DFT results

WMoO6 (Amm2), Sn on Mo's site by the study of a defect (r2SCAN, against HSE06's band edges) => defect's formation energy in mid-gap, under the growth that favours it 3.69 eV